Computed values

- adsorbed AlClI2 → adsorbed AlI2 + adsorbed Cl on η2-CuAl(001) with Al/Cu termination, lattice axes labelled so that b < c < a: harmonic transition-state theory on RPBE//rev-vdW-DF2 log10 of the forward rate constant in s⁻¹ (200 °C) 7.8, log10 of the forward rate constant in s⁻¹ (300 °C) 8.7, log10 of the forward rate constant in s⁻¹ (400 °C) 9.3, log10 of the backward rate constant in s⁻¹ (300 °C, per site at unit coverages) 9.1, log10 of the reaction probability per collision from the gas (300 °C) 0.0
- loss of CH2CHCH2 from adsorbed Ni(CH2CHCH2)2, giving Ni(CH2CHCH2)* and CH2CHCH2*, on Si-terminated NiSi2(111) already carrying 5.2 CH2CHCH2 per nm², 1.15 nm² of surface per periodic cell: harmonic transition-state theory on optB88-vdW//rev-vdW-DF2 (remark: the same calculation in rev-vdW-DF2 missed its lab check on clean surfaces' barriers; the surface itself rearranges; it may split as it lands; the layer has a lower arrangement that the search missed; the layer rearranges into a higher form than its reference, and a lower one may exist; the search may have missed a lower arrangement of the layer; may be too fast, as any rise to the separated fragments isn't counted) log10 of the forward rate constant in s⁻¹ (200 °C) 2.0, log10 of the forward rate constant in s⁻¹ (300 °C) 3.4, log10 of the forward rate constant in s⁻¹ (400 °C) 4.4
- reaction Ir(EtCp)(cod)* → Ir(EtCp)* + cod* on Ir(211) precovered with 7.7 CO per nm², 1.82 nm² cell, cod: 1,5-cyclooctadiene: harmonic transition-state theory on RPBE//rev-vdW-DF2 (remark: the path may rise further; only an estimate, as no saddle converged; may be too fast, as any rise to the separated fragments isn't counted; the reactant is unbound in this method, so this means little) log10 of the forward rate constant in s⁻¹ (200 °C) -35.9, log10 of the forward rate constant in s⁻¹ (300 °C) -27.2, log10 of the forward rate constant in s⁻¹ (400 °C) -21.1
- elementary step *Al(CH3)3F + *WOF3 → *Al(CH3)2F + *WO(CH3)F3 on the W(110) surface: harmonic transition-state theory on rev-vdW-DF2 (remark: this method missed its lab check on barriers; a pose with a barely broken bond is lower; a lower path, on which other bonds change too, may exist; further bonds break past the saddle) log10 of the forward rate constant in s⁻¹ (200 °C, per site at unit coverages) -3.0, log10 of the forward rate constant in s⁻¹ (300 °C, per site at unit coverages) -0.2, log10 of the forward rate constant in s⁻¹ (400 °C, per site at unit coverages) 1.8
- *MoOCl3 → *MoCl3 + *O on C2H5*-precovered Mo(110), 3.6 C2H5* nm⁻², 1.12 nm² of surface per periodic cell: harmonic transition-state theory on r2SCAN+rVV10//rev-vdW-DF2 (remark: the same calculation in rev-vdW-DF2 missed its lab check on clean surfaces' barriers; it may split as it lands; the layer rearranges into a higher form than its reference, and a lower one may exist; only an estimate, as no saddle converged; may be too fast, as any rise to the separated fragments isn't counted) log10 of the forward rate constant in s⁻¹ (200 °C) 8.4, log10 of the forward rate constant in s⁻¹ (300 °C) 9.1, log10 of the forward rate constant in s⁻¹ (400 °C) 9.6
- the reaction ZrCpCl3* + SiCl3* → ZrCpCl2* + SiCl4* on Si-terminated ZrSi2(021) (axes c < a < b): harmonic transition-state theory on rev-vdW-DF2 (remark: this method missed its lab check on barriers; only an estimate, as no saddle converged; further bonds break past the saddle) log10 of the forward rate constant in s⁻¹ (200 °C, per site at unit coverages) 5.4, log10 of the forward rate constant in s⁻¹ (300 °C, per site at unit coverages) 6.7, log10 of the forward rate constant in s⁻¹ (400 °C, per site at unit coverages) 7.5, log10 of the backward rate constant in s⁻¹ (300 °C, per site at unit coverages) 12.6
- W(CH3)6* → W(CH2)(CH3)5* + H* on Si-terminated tetragonal WSi2(112) with 7.2 H/nm² preadsorbed, 1.24 nm² of surface per periodic cell: harmonic transition-state theory on optB88-vdW//rev-vdW-DF2 (remark: the same calculation in rev-vdW-DF2 missed its lab check on clean surfaces' barriers; only an estimate, as no saddle converged; may be too fast, as any rise to the separated fragments isn't counted) log10 of the forward rate constant in s⁻¹ (200 °C) 3.6, log10 of the forward rate constant in s⁻¹ (300 °C) 5.0, log10 of the forward rate constant in s⁻¹ (400 °C) 6.0
- dissociation of SiI2N(C(CH3)(NCH(CH3)2))(CH(CH3)2)* into SiIN(C(CH3)(NCH(CH3)2))(CH(CH3)2)* and I* on Co/Si-terminated CoSi2(110): harmonic transition-state theory on optB88-vdW//rev-vdW-DF2 (remark: the same calculation in rev-vdW-DF2 missed its lab check on barriers; the saddle has no imaginary mode on a rigid slab) log10 of the forward rate constant in s⁻¹ (200 °C) 10.3, log10 of the forward rate constant in s⁻¹ (300 °C) 10.7, log10 of the forward rate constant in s⁻¹ (400 °C) 11.0, log10 of the backward rate constant in s⁻¹ (300 °C, per site at unit coverages) 8.7